* orthorhombic InTiHf3 (space group Imm2): MACE-MPA-0 (machine-learned potential) (remark: without LO-TO splitting) highest phonon wavenumber at q = 0 (without LO–TO splitting) 162 cm^-1
* tetragonal W5TiSi4 (space group P4/mmm): DFT-r2SCAN average volume per atom 14.5 Å³ per atom
* tetragonal Pd5Co4 (space group I4/mmm): PBEsol+DMFT largest long-lived d-shell local moment in the paramagnetic state 1.799 μ_B, largest equal-time local magnetic moment of any d shell 1.951 μ_B
* monoclinic Ta2Fe2TeSe5 (space group Pm): rVV10 (remark: not the ground state) average volume per atom 22.4 Å³ per atom
* trigonal Cu3KSSe (space group P3m1): DFT-HSE06 single-crystal elastic constant C13 9.65 GPa, single-crystal elastic constant C33 16.56 GPa, single-crystal elastic constant C44 9.65 GPa, Poisson's ratio (Voigt–Reuss–Hill average) 0.262, longitudinal sound speed in the polycrystalline material 2.682 km s⁻¹, speed of sound (shear waves, polycrystal) 1.524 km s⁻¹
* rhombohedral CNH6F (space group R3m): rVV10 average volume per atom 8.3 Å³ per atom
* MgGaTlSe2Te2 (space group C2), +1.5% shear strain between [001] and [010]: PET-MAD-S 1.6 (machine-learned potential) (remark: without LO-TO splitting) highest phonon wavenumber at q = 0 (without LO–TO splitting) 265 cm^-1
* cubic CaBrF (calcium fluorobromide) (space group F-43m): TM average volume per atom 22.1 Å³ per atom
* orthorhombic Li2SiS3 (space group Cmc21), at p = 8 GPa: DFT-HSE06 calculated energy gap 4.17 eV
* orthorhombic Cu2SiSe3 (space group Imm2): PET-OMat-S (machine-learned potential) average volume per atom 21.3 Å³ per atom
* tetragonal GaInCu2S4 (space group I-42m): PET-OMat-S (machine-learned potential) formation enthalpy -0.54 eV/atom
* trigonal CaSr2Se3 (space group P-3m1): DFT (LDA) calculated direct gap E_g,dir 2.709 eV
* TiWGe2Si2 (space group C2): DFT-HSE06 calculated energy gap 0.00 eV
* hexagonal ZnCaOTe (space group P63mc): DFT-PBEsol hole effective mass (harmonic mean over directions) 0.297 m₀, Hill-averaged shear modulus G_H 26.79 GPa, aggregate Young's modulus Y (VRH) 69.14 GPa, single-crystal elastic constant C11 107.7 GPa, single-crystal elastic constant C12 47.20 GPa
* cubic ZnAuYLa (space group F-43m): SOGGA (remark: without LO-TO splitting) highest phonon wavenumber at q = 0 (without LO–TO splitting) 134 cm^-1
* rhombohedral Ni3Pt (space group R-3m), +4.5% shear, axes [1-100] and [0001]: vdW-DF2 net spin moment 0.56 Bohr magnetons per atom [observed: unstrained Ni0.75Pt0.25 (alloy): saturation moment per atom 0.44 μB]